Cu2ZnSnSeTe3 [Cm], neutral Sn vacancy, 32-atom cell | DFT-r2SCAN | mean outward shift of the defect site's first shell of neighbours -0.182 Å | largest shift of a host atom 0.235 Å
Al2Co2Ti [I4/mmm], V(Al)^×, 25 atoms per supercell | DFT-r2SCAN | mean outward shift of the defect site's first shell of neighbours -0.017 Å | largest shift of a host atom 0.048 Å
AlGa5InAs7 [R3m], V(Ga)^× (site 1 of 5), 42 atoms per supercell | DFT-r2SCAN | mean outward shift of the defect site's first shell of neighbours -0.135 Å | largest shift of a host atom 0.196 Å
CoAgAl2 [Fm-3m], neutral Al-on-Ag antisite, 32-atom cell | DFT-r2SCAN | mean outward shift of the defect site's first shell of neighbours 0.009 Å | largest shift of a host atom 0.084 Å
Al2Fe6B [P-62m], Fe(Al)^×, 27 atoms per supercell | DFT-PBEsol | mean outward shift of the defect site's first shell of neighbours -0.012 Å | largest shift of a host atom 0.053 Å
WMo7 [P4/mmm], neutral Mo vacancy (site 1 of 4), 32-atom cell | DFT-r2SCAN | mean outward shift of the defect site's first shell of neighbours -0.012 Å | largest shift of a host atom 0.033 Å
MoZr2N3 [C2/m], V(Zr)^× (site 1 of 2), 36 atoms per supercell | DFT-r2SCAN | mean outward shift of the defect site's first shell of neighbours 0.093 Å | largest shift of a host atom 0.114 Å
gamma-Ni31Si12, V(Ni)^× (site 8 of 8), 43 atoms per supercell | DFT-r2SCAN | mean outward shift of the defect site's first shell of neighbours -0.041 Å | largest shift of a host atom 0.084 Å
Ga4BAs3Sb2 [Cm], neutral Ga vacancy (site 2 of 4), 30-atom cell | DFT-r2SCAN | mean outward shift of the defect site's first shell of neighbours -0.208 Å | largest shift of a host atom 0.237 Å
SnGe14C [P3m1], V(C)^×, 64 atoms per supercell | DFT-r2SCAN | mean outward shift of the defect site's first shell of neighbours -0.508 Å | largest shift of a host atom 0.513 Å
ThNAt [P4/nmm], V(Th)^×, 24 atoms per supercell | r²SCAN+D3(BJ) | mean outward shift of the defect site's first shell of neighbours 0.176 Å | largest shift of a host atom 0.179 Å
K2H6SnO6 [R-3], V(H)^×, 60 atoms per supercell | DFT-HSE06 | mean outward shift of the defect site's first shell of neighbours 0.162 Å | largest shift of a host atom 0.171 Å